Simulation summary

Crystal	Case	Method	Remark	Result
O on N's site with added H near the interface of Al2SiO5 on GaN(0001)	d = 4.1 Å into GaN, interface 1: Ga-polar GaN(0001)/Al2SiO5	HSE06	one site in one model; its depth differs with its charge; not checked against measurements	binding energy (positive if bound) relative to interstitial H 5.1 Å into the GaN (Fermi level at the VBM of GaN) 0.34 eV; binding energy (positive if bound) relative to interstitial H 5.1 Å into the GaN (Fermi level at mid-gap of GaN) 0.34 eV
Ga vacancy with added H near the interface of Al2O3 on GaN(0001)	d = 0.8 Å into GaN, interface 1: Ga-polar GaN(0001)/Al2O3	r2SCAN	one site in one model; includes a wider rearrangement of the stack; not checked against measurements	binding energy (positive if bound) relative to interstitial H 5.1 Å into the GaN (Fermi level at the CBM of GaN) 3.71 eV